Calculated properties

Compound; Case; Theory; Remark; Result
InGaZnO4 (amorphous, OH coverage 6.9 nm⁻²); reaction O-H* + InCp → O-In* + CpH (first ligand exchange), A_cell = 1.16 nm²; transition-state theory on rev-vdW-DF2//r2SCAN+rVV10; "r2SCAN+rVV10 missed its lab check on barriers; a higher saddle may lie on the way; one patch of a glass that a learned potential made"; "log10 of the pseudo-first-order rate constant (s⁻¹) for reaction of a free site with the gas at 1 Torr and 200 °C 4.4; log10 of the pseudo-first-order rate constant (s⁻¹) for reaction of a free site with the gas at 1 Torr and 300 °C 3.9; log10 of the pseudo-first-order rate constant (s⁻¹) for reaction of a free site with the gas at 1 Torr and 400 °C 3.6; lg(k/s⁻¹) for passage over the barrier from the adsorbed state at 100 °C 7.3; lg(k/s⁻¹) for passage over the barrier from the adsorbed state at 200 °C 8.5; lg(k/s⁻¹) for passage over the barrier from the adsorbed state at 300 °C 9.4"
MFM capacitor at V = 0 (film: Pca21 Hf0.5Zr0.5O2 (001), both electrodes: TiN (111) with Ti termination); 8 cation planes thick, ordered alloy, rock-salt TiN strained to fit the film, abrupt single-domain model, polarization counted from cubic fluorite, with 1/2 H added for each outermost cation at its top interface, at the bottom electrode; spin-polarized r2SCAN+rVV10 on geometries relaxed without spin; "the same calculation in r2SCAN+rVV10 missed its lab check; includes any change in the interface's bonding"; ΔφBn on switching P from pointing toward the electrode to pointing away from it 0.60 eV
Sn at the coincidence interface of Ru(0001) with two sheets of graphene; one solute atom per 0.82 nm², matched at 13:16 surface cells, rotated by 13.9°, graphene strained by -1% and -1%; RPBE+D4; "the same calculation in r2SCAN missed its lab check; an idealized interface, with no sites tried inside the graphene; its dispersion energy is unsure; its electronic state is unsure"; Rice-Wang ΔW_sep per solute, solute retained on the cleaved Ru surface (< 0 embrittling) -0.55 eV
monoclinic zirconium(IV) oxide; point defect Ni_Zr, charge -2, spin 1, about C1 symmetry, nucleus: Zr with 7 O at 1.97 to 2.33 Å, 3.8 Å from the atom with the most spin; DD-PBE0 on HSE06 geometries; "hardly checked against measurements for such a metal; the isotropic part lacks core polarization"; b(⁹¹Zr) (axial hf coupling, A∥ = a + 2b) -0.45 MHz
α-cristobalite SiO2(101) with 4.9 single silanols per nm²; "reaction O-AlMe2* + glycol → O-AlMe(OCH2CH2OH)* + CH4 (co-reactant's ligand exchange; following O-H* + AlMe3 → O-AlMe2* + CH4; the grafted Al is bonded to one O and one OH of the surface), 1.63 nm² cell"; r2SCAN+rVV10; -; "vacuum-aligned highest occupied eigenvalue of the initial slab -6.67 eV; energy of the slab's lowest unoccupied state relative to the vacuum level before reaction -1.56 eV; change in outward dipole moment per cell from the initial surface to the transition state 0.77 e Å"
Mo(C6H6)2 adsorbed on Si-terminated Mo3Si(110); -; optB88-vdW//rev-vdW-DF2; the same calculation in rev-vdW-DF2 missed its lab check on binding energies; harmonic-oscillator adsorption free energy at 10 Pa, 200 °C 0.19 eV
H-decorated P_Si near the (001) Si–Si3N4 interface; in the silicon, 9.3 Å away from interface 1; HSE06; "one site in one model; shallow levels aren't counted; the passivant doesn't stay bonded at the defect; its depth differs with its charge"; "energetically favored charge state with EF at the VBM of silicon 2 e; charge state of lowest formation energy at the Si conduction band minimum 0.00 e"
clean a-HfO2; ligand transfer O* + CF4 → O-CF3* + F*, which hands F to a top Hf atom (originally bonded to 5 O), 1.19 nm² slab cell; transition-state theory on rev-vdW-DF2//r2SCAN+rVV10; "not checked against measurements; a lower path may exist; one patch of a glass that a learned potential made"; "log10 of the rate of passing over the activation barrier in s⁻¹ per available site, gas reactant at 1 Torr, 150 °C -12.9; log10 of the rate of passing over the activation barrier in s⁻¹ per available site, gas reactant at 1 Torr, 250 °C -10.0; log10 of the rate of passing over the activation barrier in s⁻¹ per available site, gas reactant at 1 Torr, 350 °C -8.0; lg(k/s⁻¹) at 150 °C, reactant already adsorbed -5.6; lg(k/s⁻¹) at 250 °C, reactant already adsorbed -2.2; lg(k/s⁻¹) at 350 °C, reactant already adsorbed 0.1"